{"formula": "zinc-blende GaP", "sg": "F-43m", "case": "W on Ga's site, charge +1, spin 1, about Td symmetry, nucleus: P with 4 Ga at 2.35 to 2.37 Å, 5.94 Å from the atom with the most spin, mean of 12 alike", "xc": "DD-PBE0 on HSE06 geometries", "remark": "the isotropic part lacks core polarization", "isotropic component of the phosphorus-31 hyperfine tensor [MHz]": 4.16, "anisotropic part of the ³¹P hyperfine tensor, (A∥ − a_iso)/2 [MHz]": 0.86}